Simulation summary

formula & symmetry & method & atomic volume [Å³ per atom] \\
\hline
YBiTe$_6$ & Amm2, #38 & r2SCAN+rVV10 & 30.7 \\